Simulation summary

polar o-phase (Pca21) HfO2 (010) film with 6 layers of metal ions and vacuum on both sides, polar along c, each face carrying 1 NH in place of 1 O per 26 Å² by r²SCAN+rVV10 (remark: not checked against measurements) => surface energy (mean of both faces, relative to the crystal and free NH3 and H2O at 0 K) 3.02 J/m², energy relative to the bulk monoclinic (P21/c) phase and free NH3 and H2O at 0 K 872.0 meV per cation, energy of the crystal that it was cut from relative to the bulk monoclinic (P21/c) phase 44.8 meV per cation, energy change from the bare film (per O replaced by NH, taking up NH3 and giving off H2O, negative if favorable) 1.136 eV
freestanding (110)-oriented tetragonal ZrO2 (P42/nmc) thin film with a thickness of 6 cation layers, 2 adsorbed NH3 per face per 26 Å² surface unit cell, indices based on a 3.6 × 3.6 × 5.2 Å unit cell by one-shot HSE06 on r²SCAN+rVV10 orbitals and geometries (remark: not checked against measurements; it may have no barrier to the lower form; only metastable) => surface energy (mean of both faces, relative to the crystal and free NH3 at 0 K) 0.98 J/m², energy relative to the bulk monoclinic (P21/c) phase and free NH3 at 0 K 367.0 meV per cation, energy change from the bare film (per NH3 taken up, negative if favorable) -0.662 eV
freestanding (001)-oriented brookite (Pbca) TiO2 film 6 cation layers thick, 3 adsorbed H2O per face per 50 Å² surface unit cell, indices based on a 9.2 × 5.4 × 5.1 Å unit cell by LDA on r²SCAN+rVV10 geometries (remark: the same calculation in r2SCAN+rVV10 missed its lab check) => surface energy (mean of both faces, relative to the crystal and free H2O at 0 K) -0.20 J/m², energy change from the bare film (per H2O taken up, negative if favorable) -1.585 eV
slab model of the monoclinic Hf0.5Zr0.5O2 (-111) surface (P21/c, free-standing, 10 cation layers), alternately stacked hafnium and zirconium planes, uncoated by r²SCAN+rVV10 (remark: not checked against measurements) => surface energy (mean of both faces) 1.43 J/m², energy relative to the bulk monoclinic (P21/c) phase 195.8 meV per cation, magnitude of the difference between its faces' vacuum levels 0.05 eV